Computed values

Calculations on InPS4 (I-4) with GLLB-SC yield a hole mass (harmonic mean over directions) of 1.007 m_e.
Calculations on WMo3S8 (Pmm2) with PBE yield a hole mass (harmonic mean over directions) of 0.760 m_e.